Ru5PtGa6 (Immm) by DFT-r2SCAN -> elastic constant (C11) 365 GPa, elastic constant (C12) 156 GPa, elastic constant (C13) 152 GPa, elastic constant (C22) 354 GPa, elastic constant (C23) 156 GPa, elastic constant (C33) 359 GPa